Simulation summary

- dissociative electron ionisation of an isolated AgCl molecule into Ag⁺, neutral Cl and 2 outgoing electrons: B2GP-PLYP-D3(BJ)//ωB97X-D3(BJ) (remark: not checked against measurements) thermochemical reaction threshold ΔE(0 K) 10.64 eV
- the gas-phase dissociative ionization e⁻ + SiMe3(NC4H8) → SiMe3 + NC4H8⁺ (rearranged) + 2 e⁻, ligand: pyrrolidino: CCSD(T)//ωB97X-D3(BJ) (remark: not checked against measurements) thermochemical reaction threshold ΔE(0 K) 9.33 eV
- gas-phase ion-pair formation e⁻ + RuCp(SiH3)(CO) → Ru(SiH3)(CO)⁺ (rearranged) + Cp⁻ + e⁻: r2SCAN-D4//ωB97X-D3(BJ) (remark: not checked against measurements) thermochemical reaction threshold ΔE(0 K) 9.57 eV
- the gas-phase dissociative electron attachment e⁻ + FeBr2(CO)4 → FeBr(CO)4⁻ + Br: B2GP-PLYP-D3(BJ)//ωB97X-D3(BJ) (remark: not checked against measurements; the double hybrid and the other functionals disagree) thermochemical reaction threshold ΔE(0 K) -2.59 eV
- dipolar dissociation (DD) channel e⁻ + TiF4(C2H4) → F⁻ + [TiF3(C2H4)]⁺ + e⁻ (gas phase): B2GP-PLYP-D3(BJ)//ωB97X-D3(BJ) (remark: not checked against measurements) thermochemical reaction threshold ΔE(0 K) 9.68 eV
- gas-phase dissociative ionization e⁻ + TaCl4(OEt) → TaCl3(OEt) + Cl⁺ + 2 e⁻: r2SCAN-D4//ωB97X-D3(BJ) (remark: not checked against measurements) thermochemical reaction threshold ΔE(0 K) 17.05 eV
- the gas-phase ion-pair formation e⁻ + SnMe3(SiH3) → SnMe3⁺ + SiH3⁻ + e⁻: r2SCAN-D4//ωB97X-D3(BJ) (remark: not checked against measurements) thermochemical reaction threshold ΔE(0 K) 7.79 eV
- dissociative ionization channel e⁻ + SnO(OH)2 → SnO(OH)⁺ + OH + 2e⁻ (gas phase, rearranged cation): PBE0-D3(BJ)//ωB97X-D3(BJ) (remark: not checked against measurements) thermochemical reaction threshold ΔE(0 K) 11.57 eV
- gas-phase dissociative electron attachment e⁻ + ZnMe(GeH3) → ZnMe⁻ + GeH3: ωB97M-V//ωB97X-D3(BJ) (remark: not checked against measurements) thermochemical reaction threshold ΔE(0 K) 2.09 eV
- the gas-phase dissociative ionization e⁻ + Zr(iPr)Cl3 → Zr(iPr)Cl2 + Cl⁺ + 2 e⁻: B2GP-PLYP-D3(BJ)//ωB97X-D3(BJ) (remark: not checked against measurements) thermochemical reaction threshold ΔE(0 K) 18.02 eV
- gas-phase ion-pair formation e⁻ + SiHMe2Cl → SiHMe2⁺ + Cl⁻ + e⁻: ωB97M-V//ωB97X-D3(BJ) (remark: not checked against measurements) thermochemical reaction threshold ΔE(0 K) 8.01 eV
- dissociative attachment of a free electron to ZrCl2Br2 (gas phase, products ZrClBr2⁻ and Cl): r2SCAN-D4//ωB97X-D3(BJ) (remark: not checked against measurements; a ground state's spin is unsure) thermochemical reaction threshold ΔE(0 K) 3.50 eV